Calculations on MgAl2O4 spinel (space group Fd-3m) (ε = +2% along [110], all other strain components zero) with HISS yield a calculated VBM–CBM gap of 8.07 eV.